First-principles data

HSE06-D3//r²SCAN+rVV10 run on adsorbed Si2H6 on Si(111):Cl with every surface Si site bearing one Cl, 0.87 intact molecules per nm² (remark: not checked against measurements; at best metastable, as a reacted form is lower in r2SCAN+rVV10) finished: electronic adsorption energy ΔE_ads, exothermic negative = -0.28 eV
r²SCAN+rVV10 run on isolated Cr atom on suspended defect-free single-layer 2H-WSe2, strained 4% biaxially in tension, at the relaxed adatom position finished: Bader charge of Cr = 0.84 e, distance of closest approach between Cr and Se atoms = 2.51 Å, distance of closest approach between Cr and W atoms = 2.97 Å